Simulation summary

When tetragonal CuOTeV (P4/nmm, No. 129) is calculated with PBE, the V/N is 16.3 Å³/atom.
We ran PBE on monoclinic Ge$_6$La$_{11}$MnNi$_3$ (Cm, No. 8) and found that its V/N is 26.6 Å³/atom.